First-principles data

formula & symmetry & system & method & remark & result & expt. \\
\hline
(010) ordered Cd$_{0.5}$Zn$_{0.5}$S$_{0.5}$Se$_{0.5}$ surface & Pm, No. 6 & 10.1 Å film & vdW-DF-cx & doubtful: it includes the strain energy of another functional's geometry & surface energy 0.49 J/m² & - \\
(11-20) Nb$_{2}$Ru$_{3}$Ti surface & P-3m1, No. 164 & 4.4 Å film & PBEsol & - & density of states within about 0.2 eV of the Fermi level 0.843 states/eV per atom & - \\
ZrPdSi & Pnma & Bi substituting for Zr, 1 in 8 & PET-OMat-S (machine-learned potential) & - & substitution energy 3.56 eV & - \\
ordered LiCl$_{0.75}$Br$_{0.25}$ & Pm-3m, No. 221 & Hg$_{Li}$ defect (next to 6 Cl), 1 in 16 & HSE06 & - & substitution energy 4.18 eV & - \\
Pt$_{2}$Si & P31m, No. 157 & Re$_{Pt}$ defect (4-fold site), 1 in 18 & PBEsol & - & lattice constant a 6.418 Å; lattice constant c 3.606 Å; mean distance from the doped site to its 4 nearest neighbours 2.411 Å; change in volume per atom 0.379 % & - \\
(101) AlTa$_{5}$W$_{4}$ surface & P4/mmm, No. 123 & 9.6 Å film & HSE12s & doubtful: it includes the strain energy of another functional's geometry & surface energy 3.52 J/m² & - \\
Sc$_{3}$Sn$_{2}$Zr & P-4m2, No. 115 & Hf$_{Zr}$ defect, 1 in 4 & r2SCAN & - & density of states within about 0.4 eV of the Fermi level 0.735 states/eV per atom & - \\
CF$_{3}$Sc$_{3}$ & R-3, No. 148 & atomically thin sheet, 1 layer & HSE06+D3(BJ) & - & work function 3.05 eV & - \\
Hf$_{5}$MnSb$_{2}$ & C2/c, No. 15 & neutral V$_{Mn}$ defect, 32-atom cell & PBEsol & - & mean outward shift of the defect site's first shell of neighbours -0.025 Å; largest shift of a host atom 0.091 Å & - \\
AlNaP$_{2}$Se$_{6}$ & - & As$_{P}$ defect in a sheet, 12.5% As & HISS & - & calculated widest gap near the Fermi level 3.546 eV; calculated gap between filled and empty levels 3.546 eV & - \\
PdHg & P213 & - & MS-PBEl & doubtful: it includes the strain energy of another functional's geometry & formation energy -0.12 eV per atom & PdHg (P4/mmm): formation enthalpy = -11.3 kcal/mol \\
(10-10) C$_{3}$Hf$_{2}$Nb surface & P-3m1, No. 164 & 5.6 Å film & r2SCAN & - & work function 3.63 eV & - \\